## tetragonal ZnMg3O4 in P4/mmm
r2SCAN results
remark: doubtful: it includes the strain energy of another functional's geometry
ΔE relative to R-3m: -0.90 meV/atom

## Au3CuNi2Sn2 in Amm2
PET-OMat-S (machine-learned potential) results
lowest q = 0 optical phonon frequency ν_opt (minus sign if imaginary): 43.04 cm^-1